1. TiNb2Te4Se2 (No. 160): r²SCAN+rVV10 formation energy -0.7 eV atom⁻¹
2. Ca3InAs3 (No. 62): r²SCAN+rVV10 formation energy -1.2 eV atom⁻¹
3. Ba4As2BrCl (P2/m): r²SCAN+rVV10 formation energy -2.0 eV atom⁻¹
4. Ba4IrAg (C2/c): r²SCAN formation energy -0.2 eV atom⁻¹
5. CaRh6GeAs3 (No. 187): r²SCAN formation energy -0.7 eV atom⁻¹
6. Ti2RuGa3 (No. 194): r²SCAN formation energy -0.5 eV atom⁻¹
7. C19H24Cl2N2O9 (No. 1): r²SCAN+rVV10 formation energy -0.1 eV atom⁻¹
8. Ca2AlRhO6 (C2/m): r²SCAN formation energy -2.4 eV atom⁻¹